BaCaZrPbO6 (space group Cm), 1 + 1 superlattice by r²SCAN -> ΔH_f -2.77 eV atom⁻¹
La4Se3S3 (space group No. 2), 2 + 2 superlattice by PET-OMat-S (machine-learned potential) -> bulk modulus K 55 GPa
gold tin antimonide AuSn4Sb (space group No. 166) by HSE (remark: doubtful: it includes the strain energy of another functional's geometry) -> ΔH_f 0.07 eV atom⁻¹
intermetallic NbWFe2Co8 (space group No. 115), 1 + 1 superlattice by PET-OMat-S (machine-learned potential) -> ΔH_f 0.01 eV atom⁻¹
BaAg2SbAs (space group No. 107), 1 + 1 superlattice by MACE-MPA-0 (machine-learned potential) -> ΔH_f -0.50 eV atom⁻¹
intermetallic AgPtCu2 (space group No. 10), 3 + 3 superlattice by GGA-PBEsol -> ΔH_f 0.00 eV atom⁻¹
vanadium cobalt silicide VCoSi (space group No. 194) by PET-OMat-S (machine-learned potential) -> ΔH_f -0.50 eV atom⁻¹
yttrium zinc nitride Y3ZnN (space group No. 221) by PET-MAD-S 1.6 (machine-learned potential) -> atomic volume 21.7 Å^3/atom
SrH2S2, nanosheet by r²SCAN+rVV10 -> theoretical band gap 4.55 eV
Ti6GeSb (space group No. 38), 1 + 1 superlattice by GGA-PBEsol -> ΔH_f -0.43 eV atom⁻¹
intermetallic Fe6RuIr (space group No. 187), 1 + 1 superlattice by GGA-PBEsol -> density of states within about 0.4 eV of the Fermi energy 1.199 states/eV per atom
YNi2B2C (space group No. 139) by RPA@r²SCAN -> ΔH_f -0.52 eV atom⁻¹
intermetallic HfPd2Cu (space group No. 123) by r²SCAN+rVV10 (remark: doubtful: it includes the strain energy of another functional's geometry) -> ΔH_f -0.51 eV atom⁻¹
CrHfCN (space group No. 119), 1 + 1 superlattice by HSEsol -> maximum site-projected spin moment 2.530 μ_B
Mg2SeS (space group No. 26), 1 + 1 superlattice by GGA-PBEsol -> atomic volume 24.3 Å^3/atom
sodium strontium calcium antimonide Na2SrCaSb2 (space group No. 115), 1 + 1 superlattice by PET-MAD-S 1.6 (machine-learned potential) -> ΔH_f -0.97 eV atom⁻¹
AgCO3 (space group No. 167) by r²SCAN -> ΔH_f -0.93 eV atom⁻¹
YScC3N6 (space group Cm), 1 + 1 superlattice by GGA-PBEsol -> atomic volume 11.6 Å^3/atom
intermetallic Mo4Co2CuNi (space group No. 25), 2 + 2 superlattice by r²SCAN+rVV10 -> atomic volume 12.8 Å^3/atom
YZrCoNiAl (space group No. 25), 1 + 1 superlattice by PET-OMat-S (machine-learned potential) -> Voigt–Reuss–Hill shear modulus 30.70 GPa, E_VRH 84.27 GPa, VRH Poisson's ratio 0.372, polycrystalline P-wave velocity 4.927 km/s, shear sound speed (polycrystalline) 2.222 km/s, Debye temperature derived from elastic moduli 288.2 K
MgZnSe2 (space group Cmmm), 1 + 1 superlattice by r²SCAN -> orientationally averaged effective hole mass (harmonic average) 0.670 mₑ
intermetallic HfZrIr3Ni3 (space group No. 25), 1 + 1 superlattice by r²SCAN -> density of states within about 0.4 eV of the Fermi energy 0.745 states/eV per atom
copper indium antimonide Cu4InSb (space group No. 216) by GGA-PBEsol -> atomic volume 15.0 Å^3/atom
ZrVCN (space group No. 51) by DFT-LDA (remark: doubtful: it includes the strain energy of another functional's geometry) -> ΔH_f -1.06 eV atom⁻¹
intermetallic HfMn2Co2Zn (space group No. 44), 1 + 1 superlattice by r²SCAN (remark: not the ground state; doubtful: it relaxed to a cell whose proportions differ from the given one's by over 8%) -> bulk modulus K 120 GPa
intermetallic YScAu2Cd2 (space group No. 123), 3 + 3 superlattice by r²SCAN -> atomic volume 21.0 Å^3/atom
Na2Cu2BrClI2 (space group No. 156), 2 + 2 superlattice by r²SCAN -> effective mass of electrons 0.29 mₑ
intermetallic V2RuPt (space group No. 47), 3 + 3 superlattice by GGA-PBEsol -> atomic volume 13.5 Å^3/atom
nickel nitride Ni8N (space group No. 225) by r²SCAN -> magnetic moment 0.38 Bohr magnetons per atom
Mn2Fe4SiGe (space group No. 123), 2 + 2 superlattice by GGA-PBEsol -> density 8.008 g/cm^3, average distance from each atom to its closest neighbor 2.494 angstrom, lattice constant a 3.558 angstrom, cell parameter along the c axis 14.22 angstrom, mean Ge–neighbor distance (12 nearest neighbors) 2.535 angstrom, mean Si–neighbor distance (12 nearest neighbors) 2.495 angstrom
cadmium zinc bismuth antimonide CdZn2BiSb (space group No. 156), 1 + 1 superlattice by HSE -> theoretical band gap 0.00 eV
intermetallic Zn2GaMg (space group No. 12) by HSE -> density of states within about 0.4 eV of the Fermi energy 0.278 states/eV per atom